First-principles data

Within r2SCAN+rVV10 with HSE06 band edges, Se on Te's site in Mg3CdTe4 (space group P-43m) (an ordered alloy) is found to have a single stable charge state of the dopant of 0.00 e.